First-principles data

With HSE06+D3(BJ), we obtain for a zirconium-for-yttrium substitution in OSe₂SnY (Cmme) (1 out of 6) a density of states within about 0.4 eV of the Fermi energy of 0.118 states/eV per atom. Calculations on CoInSn (P4/mbm) with vdW-DF-cx yield a density of states within about 0.4 eV of the Fermi energy of 0.698 states/eV per atom. Calculations on a neutral Pt vacancy (site 6 of 7) in Pt13Ni3 (Amm2) (32-atom cell) with GGA-PBEsol yield a density of states within about 0.4 eV of the Fermi energy of 1.507 states/eV per atom, a spin polarisation of the electronic states near the Fermi level of -20.92 %, a net spin magnetisation per cell of 10.22 μ_B and a maximum site-projected spin moment of 0.878 μ_B. Calculations on a neutral O interstitial in Ni3Sb (Pm-3n) (32-atom cell) with TM (remark: doubtful: the average over energy may be far from the value at the Fermi level itself, and can even change the other way) yield a density of states within about 0.4 eV of the Fermi energy of 0.940 states/eV per atom. Calculations on an arsenic-for-antimony substitution (4-fold site) in Ag₄BiSb₃Sr₂ (C222) (1 out of 9) with HSEsol (remark: doubtful) yield a density of states within about 0.4 eV of the Fermi energy of 0.207 states/eV per atom. Calculations on Ni₂Ru₆Sc₃Y (R3m) with r²SCAN yield a density of states within about 0.4 eV of the Fermi energy of 0.786 states/eV per atom and an energy of mixing ΔE_mix (reference states: Sc₂Ru₃Ni and Y₂Ru₃Ni, both in space group R3̄m) of 6.444 meV per atom. Calculations on a gold-for-zinc substitution (site 3 of 5) in AgBa₂Zn₇ (P4̄m2) (1 out of 28) with GGA-PBEsol yield a density of states within about 0.4 eV of the Fermi energy of 0.612 states/eV per atom. With HSE12s, we obtain for an indium-for-tin substitution in Rh₆SbSn (Fm3̄m) (1 out of 4) a density of states within about 0.4 eV of the Fermi energy of 0.523 states/eV per atom.